Calculated properties

Formula & Space group & Case & Method & Remark & Result \\
\hline
4H-SiC & P63mc & P on Si's site next to interstitial H, on the hexagonal site of Si, net spin 1 μB at charge +1 and 0 μB at charge 0, in a metastable form at charge 0 & DFT (r2SCAN) & one charge is never the lowest (negative U); such energies were too low in their lab check & classical (Franck-Condon) emission energy for radiative electron capture at charge +1 1.01 eV; E$_{abs}$ for electron photoemission to the conduction band from q = 0 (vertical) 2.08 eV; photon energy of vertical emission on hole capture at charge 0, if radiative 0.53 eV; vertical photoionization energy for hole emission from charge state +1 1.59 eV \\
a vacancy of Ta in amorphous Ta50N32O18 & - & mean over sites & DFT (r2SCAN) & not checked against measurements; a learned potential made the glass; sites were chosen for an easy hop of the host's atom & E$_{m}$ (adjacent Ta atom into the vacancy) 1.49 eV \\
the gas-phase dissociation [(GaI3)2]⁻ (rearranged) → GaI3⁻ + GaI3 & - & - & ωB97M-V//ωB97X-D3(BJ) & not checked against measurements & dissociation energy at 0 K 1.29 eV \\
the aqueous equilibrium [Zr(HPO4)(OH)2(H2O)3] ⇌ [Zr(HPO4)(OH)3(H2O)2]⁻ + H⁺ & - & ligand, in any protonation state: phosphate & DLPNO-CCSD(T)/CBS//B3LYP-D4 plus ωB97M-V/SMD solvation with no outer waters and a literature proton hydration energy & the same calculation in ωB97M-V/SMD missed its lab check; the method's mean absolute error on like measurements is 4.4 log units & pKa (25 °C) 5.2 \\
disordered RuO$_{2}$ layer on Ru(0001), with 3.8 OH per nm² (a model of ruthenium's native oxide) & - & HfCl4 adsorbed on a full inhibitor layer of acetic acid (bound by AcOH + OH* → C2H3O2* + H2O; 3.8 per nm²), less one molecule per cell,, 1.57 nm² surface unit cell, gas-phase pressure of 10 Pa & transition-state theory on rev-vdW-DF2//r2SCAN+rVV10 & not checked against measurements; a better pose may have been missed; its electronic state is in doubt; one patch of a glass that a learned potential made; the reference layer relaxed to a lower form; with estimated vibrations & log10(equilibrium coverage) of the molecularly adsorbed species at 250 °C, as a fraction of sites and with reactions neglected -1.6 \\
rhombohedral Sb2Te3 & R-3m & S on Te's site, on the 6c site with 3 Sb neighbours at a mean 3.00 Å, in the growth that favours it most, with chemical potentials relative to the elements of -0.53 eV for S and -0.22 eV for Te & r2SCAN+rVV10 with HSE06 band edges & an unsure finite-size correction; not checked against measurements & charge-state 0 formation energy (E$_{F}$ at the VB maximum) 0.36 eV; formation energy with the Fermi level at midgap 0.36 eV \\
glassy SiO$_{2}$ of low density & - & one HCl molecule & transition-state theory on PBE0-D3(BJ) on r2SCAN+rVV10 geometries & not checked against measurements; the glass is a bond-switching model; uncertain by an order of magnitude or more; a real film may be far more permeable; in some cells the top is approximate, as no saddle converged & log10 P (P in mol m⁻¹ s⁻¹ Pa⁻¹, dilute gas, 200 °C, median of 5 cells) -14.9; log10 P (P in mol m⁻¹ s⁻¹ Pa⁻¹, dilute gas, 400 °C, median of 5 cells) -14.9; log10 P (P in mol m⁻¹ s⁻¹ Pa⁻¹, dilute gas, 900 °C, median of 5 cells) -14.8 \\
two-atom system of uncharged Ti and Mo in free space & - & ΔE = E$_{pair}$ − ΣE_atom, lowest electronic state identified & scalar-relativistic r2SCAN & not checked against measurements; r2SCAN's free Ti atom has a configuration that isn't the lowest in CCSD(T) & interatomic potential energy U(r) at r = 0.9 Å 173.1 eV; interatomic potential energy U(r) at r = 1 Å 101.7 eV; interatomic potential energy U(r) at r = 1.1 Å 59.82 eV; interatomic potential energy U(r) at r = 1.2 Å 34.40 eV; interatomic potential energy U(r) at r = 1.3 Å 18.72 eV; interatomic potential energy U(r) at r = 1.4 Å 9.222 eV \\